Calculations on GeSiC2 in P-4m2, tetragonal ((001) plane strained biaxially by +1.2%) with DFT-r2SCAN yield an energy relative to the unstrained cell of 4.016 meV/atom and a mean in-plane stress, positive in tension of 4.855 GPa.
With PET-OMat-S+D3(BJ) (machine-learned potential), we obtain for ZrSe2 in R-3m, rhombohedral ((0001) plane strained biaxially by -0.75%) an energy relative to the unstrained cell of 1.127 meV/atom and a mean in-plane stress, positive in tension of -0.950 GPa.
With GFN1-xTB (tight binding), we obtain for GeSi2 in Imma (-3% biaxial strain in the (001) plane) an energy relative to the unstrained cell of 17.19 meV/atom and a mean in-plane stress, positive in tension of -4.167 GPa.
Calculations on Sb2SSeTe in P2_1/m, monoclinic ((010) plane strained biaxially by +1%) with rVV10 yield an energy relative to the unstrained cell of 0.999 meV/atom and a mean in-plane stress, positive in tension of 0.510 GPa.
With PET-MAD-S 1.6 (machine-learned potential), we obtain for YRh2NiB in P4/mmm, tetragonal (uniaxial strain ∥ [100]: +2%) an energy relative to the unstrained cell of 4.229 meV/atom and a uniaxial stress, positive in tension of 4.776 GPa.
Calculations on GeSi3C3Sn in Cm, monoclinic ((010) plane strained biaxially by +1%) with DFT-r2SCAN yield an energy relative to the unstrained cell of 2.897 meV/atom and a mean in-plane stress, positive in tension of 3.399 GPa.
With SG4, we obtain for TiGeO4 in I-4m2, tetragonal ((110) plane strained biaxially by -1.2%) an energy relative to the unstrained cell of 2.720 meV/atom and a mean in-plane stress, positive in tension of -3.093 GPa.
With r2SCAN+rVV10, we obtain for GeSb2Te4 in R3m, rhombohedral (sheared by +1.5% between the [1-100] and [0001] axes) an energy relative to the unstrained cell of 0.310 meV/atom and a shear stress of 0.223 GPa.
Calculations on delafossite AgAlO2 in R-3m, rhombohedral ((0001) plane strained biaxially by -0.8%) with DFT-PBEsol yield an energy relative to the unstrained cell of 1.871 meV/atom and a mean in-plane stress, positive in tension of -3.063 GPa.
Calculations on MgZn4S3Te2 in Imm2, orthorhombic (uniaxial strain ∥ [100]: +1%) with DFT-PBEsol yield an energy relative to the unstrained cell of 0.529 meV/atom and a uniaxial stress, positive in tension of 0.727 GPa.
Calculations on Mg4STe3 in Cm, monoclinic ((001) plane strained biaxially by -2%) with DFT-PBEsol yield an energy relative to the unstrained cell of 3.574 meV/atom and a mean in-plane stress, positive in tension of -0.955 GPa.
Calculations on InGa4P3Sb2 in R3m, rhombohedral ((0001) plane strained biaxially by +1.5%) with DFT-HSE06 yield an energy relative to the unstrained cell of 4.979 meV/atom and a mean in-plane stress, positive in tension of 2.091 GPa.